DFT results

Compound; System; Functional; Mean bond length from Cr to the ligand's alcohol O [Å]; Mean bond length from Cr to oxo [Å]; Mean bond length from Cr to hydroxide [Å]; Number of hydrogen bonds donated to the outer waters; Number of hydrogen bonds accepted from the outer waters
uncharged aqueous species [CrO₂(C₄H₅O₆)(OH)]; "tetrahedral, singlet, ligand bound by 1 alcohol O, protonated at alcohol O and carboxyl O ×2; ligand, in any protonation state: L-tartrate"; B3LYP-D4/C-PCM with 12 explicit outer waters; 1.754; 1.572; 1.725; 4; 3